Computed values

- Zr3ScN5 (space group Cmcm, no. 63): r2SCAN cell volume per atom 12.1 Å^3/atom
- Sc3LaO6 (space group P21/c, no. 14): r2SCAN cell volume per atom 12.9 Å^3/atom
- Fe6BaAs4O20 (space group Pm, no. 6): r²SCAN+U cell volume per atom 15.0 Å^3/atom
- NdPd2Sb (space group P21/c), no spin: r²SCAN+rVV10 cell volume per atom 21.1 Å^3/atom
- MnCH3PO3·H2O (space group Pnma): r²SCAN+rVV10 cell volume per atom 9.8 Å^3/atom
- Ba3P2F4 (space group C2221): r2SCAN cell volume per atom 23.5 Å^3/atom
- Cu2RuCa3 (space group Cmcm, no. 63), no spin: r2SCAN cell volume per atom 24.0 Å^3/atom
- TaGaCoS5 (space group C2/m, no. 12): r²SCAN+rVV10 cell volume per atom 18.1 Å^3/atom
- Al3CO2 (space group P3, no. 143): r²SCAN+rVV10 cell volume per atom 10.4 Å^3/atom
- AgCaTe2 (space group P21/c, no. 14): r2SCAN cell volume per atom 28.2 Å^3/atom
- In2Ca5P6 (space group Pbam, no. 55): r2SCAN cell volume per atom 23.4 Å^3/atom
- ZrMg2O3 (space group I-4m2, no. 119): r2SCAN cell volume per atom 10.8 Å^3/atom
- ScTaO3S (space group C2/m): r²SCAN+rVV10 cell volume per atom 13.3 Å^3/atom
- Fe4Mn2O9 (space group C2/c, no. 15): r²SCAN+U cell volume per atom 10.2 Å^3/atom
- MoMg2O5 (space group P-1, no. 2): r²SCAN+U cell volume per atom 10.9 Å^3/atom
- Hf4La3N3 (space group P21/c, no. 14): r2SCAN cell volume per atom 19.4 Å^3/atom
- IrBiYO5 (space group P-1, no. 2): HSE06+D3 cell volume per atom 12.7 Å^3/atom
- La2YCuO5 (space group P21/m): r2SCAN cell volume per atom 16.2 Å^3/atom
- Y2CaBa2C3 (space group P21/m, no. 11): r2SCAN cell volume per atom 30.7 Å^3/atom
- AlFeTi (space group P-3m1, no. 164): r2SCAN cell volume per atom 13.6 Å^3/atom
- RuScAu2O6 (space group Pn-3, no. 201): r2SCAN cell volume per atom 11.5 Å^3/atom
- GaPt4Cr3 (space group P4/mmm, no. 123): r2SCAN cell volume per atom 14.5 Å^3/atom
- ZrNO4 (space group C2/m, no. 12): r²SCAN+rVV10 cell volume per atom 14.1 Å^3/atom
- YMgAuO3 (space group C2/m): r2SCAN cell volume per atom 16.7 Å^3/atom